DFT results

We ran DD-r2SCANH with spin-orbit coupling on K$_{2}$GeBr$_{6}$ (Fm-3m, no. 225) and found that its DD-r²SCANH E$_{g}$(min. direct) − E$_{g}$(fundamental) is 0.00 eV.